Simulation summary

crystal & space group & functional & result \\
\hline
BeSiSb$_{2}$ & I$\bar{4}$2d & r2SCAN+rVV10 & κ$_{lat}$ along the a axis at room temperature from the phonon Boltzmann equation in r2SCAN 82.12 W/(m·K); BTE-calculated b-direction phonon thermal conductivity κ$_{ph}$ at room temperature in r2SCAN 82.12 W/(m·K); lattice thermal conductivity along [001] at room temperature obtained by solving the BTE with r2SCAN force constants 76.96 W/(m·K); phonon mean free path at 50% cumulative lattice thermal conductivity at room temperature (BTE, r2SCAN) 310.9 nm; mean κ$_{lat}$ at room temperature with no phonon–isotope scattering (r2SCAN phonon BTE) 89.71 W/(m·K); Γ$_{4ph}$/Γ$_{total}$ of heat-carrying phonons at room temperature (r2SCAN, BTE) 18.4 % \\
w-AlN & - & DFT (r2SCAN) & maximum directional lattice thermal conductivity at room temperature from the Boltzmann transport equation with r2SCAN 349.62 W/(m·K); lattice thermal conductivity enhancement on isotopic purification at room temperature (r2SCAN) 0.1 % \\